## Au₅Ba₂PSb₂ in P4̄m2
MACE-MPA-0 (machine-learned potential) results
atomic volume: 26.5 Å3/atom

## CdHg5S2Te4 in P3m1
Stillinger-Weber (force field) results
G_VRH: 17.21 GPa
modulus of elasticity (Hill average): 46.20 GPa
c11: 74.09 GPa
c12: 38.15 GPa
c13: 34.79 GPa
c33: 77.09 GPa

## stannite CdCu₂Se₄Sn in I4̄2m
PBE0 results
calculated direct band gap: 1.215 eV
expt.: band gap = 0.9 eV (stannite, 298 K)

## Au₃BaMg₂ in P4/mmm
PBEsol results
compression modulus: 66 GPa

## Ag₂CaSSe₃Si in Cm
HSE06 results
calculated Eg: 2.34 eV

## ClIZr in P1, ordered, space group P1
rVV10 results
compression modulus: 27 GPa

## 2H-NbSe₂ in P6₃/mmc, uniaxial ε_[11̄00] = +4.5%, ε⊥ = 0
HSE06+D3(BJ) results
electronic DOS in a window of about ±0.2 eV centered on the Fermi energy: 0.764 states/eV per atom
elastic strain energy: 20.48 meV/atom
uniaxial stress (+ tensile, − compressive): 7.074 GPa

## Cu₂GeS₂Te₂Zn in C2, (001) in-plane biaxial strain of +1.2%
r²SCAN results
elastic strain energy: 2.134 meV/atom
direction-averaged in-plane stress σip (positive for tension): 1.242 GPa